DFT results

crystal, space group, method, formation energy [eV per atom], expt.
CaCd2Sb2, P-3m1, PET-OMAD-S (machine-learned potential), -0.46, -
ZrTa2C3, I4/mmm, RPBE, -0.76, -
AlHfCN, R3m, DFT (r2SCAN), -0.99, -
AlB2, P6/mmm, SevenNet-0 (machine-learned potential), -0.07, "formation enthalpy -67 kJ/mol, or -0.231 eV/atom (hexagonal)"
NaLi2Sb, No. 225, PET-OMat-S (machine-learned potential), -0.58, -
KAuTe, No. 194, DFT (LDA), -0.66, -
WSiC2, No. 115, SCAN, 0.49, -
IrAu, No. 187, DFT-PBEsol, 0.44, -